Within DFT-r2SCAN, K3ScGe2O7 (P63/mmc) is found to have an electron mass (in the ab plane) of 0.60 m_e and an electron mass (along c) of 0.51 m_e.
Within r2SCAN+rVV10, Sn2TeSe3 (Pm) is found to have an electron mass (along c) of 0.26 m_e, an electron mass (along a) of 0.50 m_e and an electron mass (along b) of 0.55 m_e.
PtBr (R-3m) was studied in r2SCAN+rVV10, where its electron mass (in the ab plane) equals 0.61 m_e and its electron mass (along c) equals 0.74 m_e.
Li₄MnNbW₂O₁₂ (P1) was studied in r2SCAN+U, where its electron mass (at 17° from b) equals 0.47 m_e and its electron mass (at 17° from a) equals 0.54 m_e.
Within r2SCAN+rVV10, LiAg₂AsBr₆ (R3) is found to have an electron mass (in the ab plane) of 1.3 m_e and an electron mass (along c) of 3.0 m_e.
MgCd₂I₆ (C2/m) was studied in r2SCAN+rVV10, where its electron mass (along b) equals 0.50 m_e, its electron mass (at 3° from the normal to the ab plane) equals 0.58 m_e and its electron mass (at 3° from a) equals 0.84 m_e.
Cs2TlIn3F12 (R-3m) was studied in DFT-r2SCAN, where its electron mass (in the ab plane) equals 1.0 m_e and its electron mass (along c) equals 16 m_e.
Within r2SCAN+rVV10, AsO₂ (Pc) is found to have an electron mass (at 9° from the normal to the ab plane) of 1.0 m_e, an electron mass (along b) of 1.3 m_e and an electron mass (at 9° from a) of 2.0 m_e.
KAgHoCl₅ (C2/c) was studied in r2SCAN+rVV10, where its electron mass (along [101]) equals 0.46 m_e, its electron mass (along b) equals 0.53 m_e and its electron mass (at 9° from [10−1]) equals 0.89 m_e.
Within r2SCAN+rVV10, CaMg5Sb4 (P-3m1) is found to have an electron mass (in the ab plane) of 0.24 m_e and an electron mass (along c) of 1.1 m_e.
CsCrP2OS6 (C2) was studied in r2SCAN+rVV10, where its electron mass (along b) equals 4.2 m_e, its electron mass (at 2° from a) equals 5.8 m_e and its electron mass (at 2° from the normal to the ab plane) equals 41 m_e.
Within DFT-r2SCAN, KAl3Ge2O9 (P63/mmc) is found to have an electron mass (in the ab plane) of 0.49 m_e and an electron mass (along c) of 0.45 m_e.
PbSnS2 (Pmc21) was studied in r2SCAN+rVV10, where its electron mass (along a) equals 0.19 m_e, its electron mass (along b) equals 0.21 m_e and its electron mass (along c) equals 0.43 m_e.
Within r2SCAN+U, NaCrF6 (P-1) is found to have an electron mass (at 6° from a) of 7.2 m_e, an electron mass (at 27° from [110]) of 14 m_e and an electron mass (at 11° from the normal to the ab plane) of 23 m_e.
Zn₂AsAt (I-42d) was studied in r2SCAN+rVV10, where its electron mass (in the ab plane) equals 0.087 m_e and its electron mass (along c) equals 0.10 m_e.
BiNbO4 (Cmc21) was studied in DFT-r2SCAN, where its electron mass (along a) equals 0.45 m_e and its electron mass (along c) equals 1.4 m_e.
Within DFT-r2SCAN, MnCr₂S₄ (C2/m) is found to have an electron mass (along a) of 3.2 m_e, an electron mass (along b) of 3.5 m_e and an electron mass (normal to the ab plane) of 5.3 m_e.
MgMnSe₂ (Pna2₁) was studied in r2SCAN+rVV10, where its electron mass (along b) equals 0.39 m_e, its electron mass (along c) equals 0.55 m_e and its electron mass (along a) equals 0.59 m_e.
Within r2SCAN+U, Mg₂FeO₃ (Cm) is found to have an electron mass (at 6° from [101]) of 0.85 m_e, an electron mass (at 5° from [10−1]) of 1.0 m_e and an electron mass (along b) of 1.2 m_e.
BaAgAs (P6₃/mmc) was studied in r2SCAN+rVV10, where its electron mass (in the ab plane) equals 0.090 m_e and its electron mass (along c) equals 0.54 m_e.
Na₂BeSnAs₂ (P3m1) was studied in DFT-r2SCAN, where its electron mass (in the ab plane) equals 0.43 m_e and its electron mass (along c) equals 0.41 m_e.
BiNi₂SbO₆ (R3) was studied in r2SCAN+U, where its electron mass (in the ab plane) equals 3.3 m_e and its electron mass (along c) equals 4.7 m_e.
Within r2SCAN+U, LiCr₂TiO₆ (P1) is found to have an electron mass (at 12° from [011]) of 5.3 m_e, an electron mass (at 18° from [01−1]) of 9.4 m_e and an electron mass (at 12° from the normal to the bc plane) of 16 m_e.
CaSnO₃ (C2/c) was studied in DFT-r2SCAN, where its electron mass (along b) equals 0.34 m_e, its electron mass (at 2° from [10−1]) equals 0.38 m_e and its electron mass (at 2° from [101]) equals 0.46 m_e.